Computed values

[HSE06 hybrid DFT] Cu3Sn2Si3P6 in I-43m: computed band gap = 0.53 eV